With r2SCAN, we obtain for a LaRh2SbAs(100) slab (P4/nmm, tetragonal) (slab thickness = 4.4 Å) a calculated band gap of 0.00 eV.

With r2SCAN+D3(BJ), we obtain for tungsten substituting for molybdenum in MoReSn2S8 (P-6m2, hexagonal) (1/4 substitution) (remark: doubtful: the cells may differ in a second way, such as a distortion that only some of them made, so their differences needn't come from the stated change) a mean density of states in a window of roughly ±0.4 eV centred on E_F of 0.192 states/eV per atom.

With MVS, we obtain for Ta2Nb4Al7 (R-3m, rhombohedral) a mean density of states in a window of roughly ±0.4 eV centred on E_F of 0.563 states/eV per atom.

With LDA, we obtain for a neutral S vacancy in NaMgSO4F (C2/c) (32-atom cell) a total spin magnetic moment of the cell of 6 μ_B and a highest spin magnetic moment among all atomic sites of 1.480 μ_B.

With HSE03, we obtain for Ca8Mg2In (Imm2, orthorhombic) a calculated band gap of 0.00 eV.

With HSE06, we obtain for PbSnSeTe (Pmm2) a calculated HOMO-LUMO gap of 0.124 eV.

With r2SCAN, we obtain for Sc4RuZnGa2 (R-3m) a mean density of states in a window of roughly ±0.2 eV centred on E_F of 0.443 states/eV per atom.

Calculations on titanium substituting for zirconium in ZrNi2Al5 (I4/mmm, tetragonal) (1/5 substitution) with r2SCAN yield a mean density of states in a window of roughly ±0.4 eV centred on E_F of 0.305 states/eV per atom.